Task: estimate the r²SCAN+rVV10 result for the ligand transfer O* + Hhfac → O-H* + hfac*, which hands hfac to a top Al atom (originally bonded to 3 O) on bare alpha-Al2O3(0001) (A = 1.37 nm² per surface cell) (remark: the saddle covers only a later part of the step; the saddle may be that of another motion).
Answer: Bader charge of the reacting Al at the TS 2.59 e and Bader charge of the reacting H at the TS 0.66 e